Task: estimate the HSE06 on r²SCAN geometries result for an In atom (bonded to 5 O; 3.21 Å from the defect) at an O vacancy holding one H (charge -1; as H on metal; the missing O was bonded to 1 Ga and 2 Zn; nearest metals Zn at 1.2 Å, Zn at 1.8 Å, Ga at 1.9 Å, Zn at 3.3 Å and Ga at 3.8 Å) in low-density a-InGaZnO4 model with ρ = 5.53 g·cm⁻³ (remark: such values missed their lab check, which had only other elements; a learned potential made the glass; it may ionize in a larger cell; metals trap two of the electrons, and in HSE06 such forms are almost never as stable as charge +1; the sign means little, as η is near 1).
Answer: quadrupole coupling C_Q of ¹¹⁵In 194 MHz

Q: What does r²SCAN on HSE06 geometries give for Nb on Hf's site in monoclinic HfO2 [P21/c] (charge 0, spin 1/2, about C1 symmetry, nucleus: Nb with 7 O at 2.00 to 2.26 Å, part of the defect and with the most spin) (remark: transition-metal guests' couplings missed their lab check; much of the isotropic part may be the PAW potential's error; the PAW potential put a test molecule's isotropic part far off; the orbital term is left out, and may be large; in a test radical the isotropic part was over 25% off the all-electron value)?
A: The isotropic ⁹³Nb hyperfine coupling a is -268 MHz.

Q: What does PBEsol ΔSCF on HSE06 geometries give for a Si atom (bonded to 1 O at 1.66 Å and 3 Si at 2.32 to 2.35 Å; 4.9 Å from the defect's centre; 1.1 Å into the Si from the interface) at interstitial H (charge -1; 0.3 Å into the Si from the interface) in a stack of SiO2/Si(110) interface (remark: atoms' shifts narrowly missed their lab check; one small model of the interface; the frozen core made Si's shifts 12% too large in test molecules)?
A: The core-level Si 2p binding-energy shift (relative to the same atom without the defect) is -0.23 eV, the initial-state part of the Si 2p shift (relative to the same atom without the defect) is -0.23 eV and the final-state (screening) part of the Si 2p shift (relative to the same atom without the defect) is 0.00 eV.

Task: estimate the r²SCAN + one-dimensional multiphonon theory with HSE06 coupling result for Tc on Ti's site in rutile TiO2 [P42/mnm] (net spin 1 μB at charge +2 and 2 μB at charge +1) (remark: depends on the cell's size; the host also self-traps holes; from an extrapolated curve; depends on where the coupling is taken; such values missed their lab check badly, and real capture can be far faster).
Answer: direct multiphonon capture cross-section at 300 K (hole capture at charge +1) 2.1e-15 cm²

Q: What does rev-vdW-DF2 give for an ordered monolayer of the aminosilane C15H36N2Si (O-H* + R-SiMe2(NMe2) → O-SiMe2R* + HNMe2, R = 11-aminoundecyl) on OH-terminated 4H-SiC(0001), one OH per outermost Si atom (2.44 molecules per nm², 1 per cell) (remark: this kind of calculation missed its lab check; on the hexagonally stacked one of this polytype's two terraces; such changes were mostly too negative; the uncoated slab has two close forms, which differ in work function)?
A: The change in work function on coating (the step in the vacuum level, with no band bending) is 0.59 eV.

Q: What does HSE06 on r²SCAN geometries give for an O atom (of a hydroxyl; neighbours Ga at 1.95 Å (which has 5 O), In at 2.18 Å (6 O), In at 2.51 Å (5 O); H at 0.982 Å; 0.98 Å from the defect) at interstitial H (charge -1; as a hydroxyl; nearest metals Ga at 2.5 Å, In at 2.6 Å, In at 2.7 Å, In at 3.0 Å and In at 3.2 Å) in amorphous In-Ga-Zn oxide (In:Ga:Zn = 2:3:1) (remark: such values missed their lab check; a learned potential made the glass; it may ionize in a larger cell; metals trap two of the electrons, and in HSE06 such forms are almost never as stable as charge +1; the sign means little, as η is near 1)?
A: The quadrupole coupling C_Q of ¹⁷O is 5.96 MHz and the field-gradient asymmetry η is 0.92.

Task: estimate the PBEsol on HSE06 geometries result for fluorine substituting for oxygen paired with antisite oxygen on the nitrogen sublattice in sinoite (disilicon dinitride oxide) (charge +1, spin 1/2, about C1 symmetry, nucleus: N with 3 Si at 1.71 to 1.74 Å, 1.71 Å from the atom with the most spin) (remark: this charge is never the stable one).
Answer: isotropic ¹⁴N hyperfine coupling a 22.8 MHz, axial ¹⁴N hyperfine coupling b (A∥ = a + 2b) 2.29 MHz, quadrupole coupling eQVzz/h of ¹⁴N -2.08 MHz and net spin on the atom (in its Voronoi cell) 0.047 electrons

Q: What does rev-vdW-DF2 give for a bilayer of boron phosphide on MoSSe (S-Mo-Se from the bottom) sliding from AbA Bc to AbA Ca stacking (sites lettered from the bottom, anions in capitals, strained to a common lattice) (remark: not checked against measurements; sensitive to the choice of valence shells)?
A: The interlayer binding energy (in AbA Bc stacking) is 22.94 meV/Å².